Computed values

Calculations on the reaction GeH3* → GeH2* + H* (decomposition of an adsorbed fragment; the group's H moves to a surface Si atom that is three or more bonds from its site, and its Ge atom bonds to a surface Si atom that is bonded to its site) at the two atoms of one dimer (Si-GeH3 and Si-H) on otherwise clean Si(001) surface in its 2×1 reconstruction under −1.5% in-plane strain (in-plane supercell area 2.29 nm²) with RPBE//r²SCAN+rVV10 (remark: r2SCAN+rVV10 missed its lab check on barriers; a bare dimer is flat rather than buckled in some state; a lower path may exist; its electronic state is in doubt; other bonds change too; the path was followed in a higher electronic state) yield an activation barrier of 0.89 eV, a reverse barrier of 0.54 eV and an overall barrier (largest rise from any state to a later one) of 0.89 eV. With HSE06-D3(BJ)//r²SCAN+rVV10 with a CCSD(T) cluster correction, we obtain for the etch step (*O)3Si(CF3) + HCl(g) → (*O)2SiCl(CF3) + *OH (HCl breaking the Si-O back bond) on low-cristobalite SiO<sub>2</sub>(101) carrying 4.9 single silanol (≡Si–OH) sites per nm² (A<sub>cell</sub> = 1.63 nm²) (remark: r2SCAN+rVV10 missed its lab check on barriers) an activation barrier (from the adsorbed state) of 1.84 eV, a transition-state energy (relative to the separated reactants) of 1.46 eV and a reverse barrier of 1.05 eV.